When 4H-SiC is calculated with DFT-PBE, the total energy with respect to the R3m structure is -0.06 meV atom⁻¹.